Computed values

Formula; Functional; Remark; Result
Pnma SrCaSn(100) on F-43m BAs(110); r2SCAN+rVV10; -; "work of separation W_sep 0.840 J/m²; shortest interatomic distance across the interface 2.76 angstrom; interface dipole barrier -2.40 eV"
Ce(001)/YF3(001) (β-YF3 structure) interface; r2SCAN+rVV10; this method failed a lab check: a work of adhesion's change between two substrates; "work of separation W_sep 1.05 J/m²; work of adhesion (limited to the metal's work of cohesion) 1.05 J/m²; equilibrium wetting angle θ_eq 106 deg"
La2Zr2O7(110)/AgAlS2(110) interface; r2SCAN+rVV10; -; "work of separation W_sep 0.656 J/m²; shortest interatomic distance across the interface 1.74 angstrom; interface dipole barrier -1.58 eV"
Al(100)/Ba5Sb4(100) interface; r2SCAN+rVV10; this method failed a lab check: work of separation; work of separation W_sep 1.17 J/m²
R-3m GeSb2Te4(0001) on R-3m Sb2Te3(0001); r2SCAN+rVV10; -; "work of separation W_sep 0.340 J/m²; shortest interatomic distance across the interface 3.87 angstrom; interface dipole barrier -0.00203 eV"
Pd2Si(10-10)/HgCdO2(100) interface; r2SCAN+rVV10; this method failed a lab check: work of separation; work of separation W_sep 2.42 J/m²
TiO2(100) (P42/mnm)/NiF2(100) interface; r2SCAN+rVV10; -; "work of separation W_sep 2.27 J/m²; shortest interatomic distance across the interface 1.97 angstrom; interface dipole barrier -0.534 eV"
SrF2(111)/KInTe2(110) interface; r2SCAN+rVV10; -; "work of separation W_sep 0.227 J/m²; shortest interatomic distance across the interface 2.80 angstrom; interface dipole barrier 0.101 eV"
Ti(0001)/c-BN(111)B interface, coincidence cell 2; r2SCAN+rVV10; this method failed a lab check: work of separation; work of separation W_sep 4.61 J/m²
Rh(111) on N-ended MoN(11−20) (δ-MoN structure); r2SCAN+rVV10; -; "work of separation W_sep 2.53 J/m²; work of adhesion (limited to the metal's work of cohesion) 2.53 J/m²; equilibrium wetting angle θ_eq 93.1 deg; film–substrate separation 0.993 angstrom"
Fm-3m KF(100) on Pnma Sr3SiO(010); r2SCAN+rVV10; -; "work of separation W_sep 0.537 J/m²; shortest interatomic distance across the interface 2.41 angstrom; interface dipole barrier -1.78 eV"
LiF(100)/AgAuF4(100) interface; r2SCAN+rVV10; -; "work of separation W_sep 0.439 J/m²; shortest interatomic distance across the interface 2.04 angstrom; interface dipole barrier -0.606 eV"
MoSi2(101)/AlNbO4(001) interface; r2SCAN+rVV10; this method failed a lab check: work of separation; work of separation W_sep 0.450 J/m²
Ta(110)/N-terminated Ta2N(−12−11) (ε-Fe2N structure) interface; r2SCAN+rVV10; -; "work of separation W_sep 4.62 J/m²; work of adhesion (limited to the metal's work of cohesion) 4.62 J/m²; equilibrium wetting angle θ_eq 52.1 deg; film–substrate separation 1.24 angstrom"
Fd-3m MgAl2O4(110) on Pm-3m BaZrO3(110), fit 2; r2SCAN+rVV10; -; "work of separation W_sep 2.81 J/m²; shortest interatomic distance across the interface 1.83 angstrom; interface dipole barrier 0.914 eV"
TiO2(100) (P42/mnm)/hexagonal MoTe2(0001) interface; r2SCAN+rVV10; -; "work of separation W_sep 0.306 J/m²; shortest interatomic distance across the interface 3.29 angstrom; interface dipole barrier 0.398 eV"
RbLuO2(0001)/RbTbS2(0001) interface, coincidence cell 2; r2SCAN+rVV10; -; "work of separation W_sep 1.07 J/m²; shortest interatomic distance across the interface 2.67 angstrom; interface dipole barrier -0.134 eV"
WC(11-20)/TiSi(001) interface, coincidence cell 3; r2SCAN+rVV10; -; "work of separation W_sep 3.71 J/m²; shortest interatomic distance across the interface 1.96 angstrom; contact potential difference Φ(WC) − Φ(TiSi) 0.943 eV"
LaOBr(001)/AgAlO2(10-10) interface; r2SCAN+rVV10; -; "work of separation W_sep 0.273 J/m²; shortest interatomic distance across the interface 3.03 angstrom; interface dipole barrier -0.120 eV"
ZnSe(110)/Ga2AsP(100) [zincblende (110)] interface; r2SCAN+rVV10; -; "work of separation W_sep 1.54 J/m²; shortest interatomic distance across the interface 2.32 angstrom; interface dipole barrier -0.0608 eV"
hexagonal Co(0001)/Ta2C(0001) interface; r2SCAN+rVV10; -; "work of separation W_sep 5.45 J/m²; shortest interatomic distance across the interface 2.51 angstrom; contact potential difference Φ(Co) − Φ(Ta2C) 0.264 eV"
Pnma ZrPtGe(100) on Fm-3m NaCl(100); r2SCAN+rVV10; this method failed a lab check: work of separation; work of separation W_sep 0.838 J/m²
LiI(100)/PtGeSe(010) interface; r2SCAN+rVV10; -; "work of separation W_sep 0.579 J/m²; shortest interatomic distance across the interface 2.57 angstrom; interface dipole barrier -0.934 eV"
CaF2(110)/AlNbO4(20-1) interface, coincidence cell 2; r2SCAN+rVV10; -; "work of separation W_sep 0.460 J/m²; shortest interatomic distance across the interface 2.16 angstrom; interface dipole barrier -1.63 eV"
ZnTe(110)/As2Te3(001) interface, coincidence cell 2; r2SCAN+rVV10; -; "work of separation W_sep 0.190 J/m²; shortest interatomic distance across the interface 3.30 angstrom; interface dipole barrier -0.0970 eV"
NiAl(110)/CaI2(0001) interface; r2SCAN+rVV10; this method failed a lab check: work of separation; work of separation W_sep 0.227 J/m²
FeSn(0001)/MgBr2(0001) interface; r2SCAN+rVV10; this method failed a lab check: work of separation; work of separation W_sep 0.238 J/m²
Pm-3m BaZrO3(100) on P63/mmc WSe2(0001); r2SCAN+rVV10; -; "work of separation W_sep 0.510 J/m²; shortest interatomic distance across the interface 3.03 angstrom; interface dipole barrier 0.0494 eV"
SrMg(110)/rhombohedral Al2O3(0001) interface; r2SCAN+rVV10; this method failed a lab check: work of separation; work of separation W_sep 1.78 J/m²
R-3c AlF3(01-12) on Pbcn MgNb2O6(010); r2SCAN+rVV10; -; "work of separation W_sep 1.01 J/m²; shortest interatomic distance across the interface 1.81 angstrom; interface dipole barrier 0.610 eV"
F-43m NbFeSb(110) on R-3m Sr3P2O8(01-12); r2SCAN+rVV10; -; "work of separation W_sep 1.00 J/m²; shortest interatomic distance across the interface 2.10 angstrom; interface dipole barrier 1.64 eV"
rhombohedral Al2O3(01-12)/AlF3(01-12) interface; r2SCAN+rVV10; -; "work of separation W_sep 1.54 J/m²; shortest interatomic distance across the interface 1.72 angstrom; interface dipole barrier -3.13 eV"